## ordered CrGaSe₀.₅S₂.₅ (Cm), AFM, alternating (001) planes
r2SCAN results
highest spin moment of any atom: 2.816 Bohr magnetons

## ordered Ta₀.₅Nb₀.₅CrMo (Imm2)
PBEsol results
electronic density of states near the Fermi level (within about 0.2 eV): 1.158 states/eV per atom